First-principles data

- tetragonal Sr2CoPtO6 (No. 87), (100) slab, slab thickness = 5.2 Å: HISS largest spin moment on one atom 2.322 μB
- cubic K2NaCrF6 (No. 225), (110) slab, slab thickness = 8.8 Å: PBEsol largest spin moment on one atom 2.488 μB
- monoclinic RbCaBrI2 (No. 11), S_Br, substitution level 1/6: r2SCAN (remark: doubtful: the result may have an error that comes from the set-up or the analysis) largest spin moment on one atom 0.726 μB
- tetragonal Cs2VCl4Br2 (No. 139), (100) slab, slab thickness = 11.0 Å: HSE12s largest spin moment on one atom 1.040 μB
- monoclinic TiVO4 (No. 11): mBEEF largest spin moment on one atom 1.056 μB
- tetragonal CrOF3 (No. 76): r2SCAN largest spin moment on one atom 0.928 μB
- monoclinic MnGeCl4 (No. 12), sheet, 1-layer-thick film: PBEsol+SOC largest spin moment on one atom 4.426 μB, largest orbital moment on one atom, in size 0.003 μB
- monoclinic MnPdTe4 (No. 12), (010) slab, slab thickness = 4.0 Å: r2SCAN largest spin moment on one atom 4.400 μB
- tetragonal K2NaMnCl6 (No. 87), neutral Cl_i, supercell size: 30 atoms: r2SCAN+rVV10 largest spin moment on one atom 3.734 μB
- tetragonal Mg4MnSTe4 (No. 82), (100) slab, slab thickness = 9.8 Å: PBEsol largest spin moment on one atom 4.188 μB
- rhombohedral Mn2HfSnO6 (No. 146): r2SCAN largest spin moment on one atom 4.295 μB
- triclinic La2ScFeO6 (No. 2): r2SCAN (remark: not the ground state) largest spin moment on one atom 4.051 μB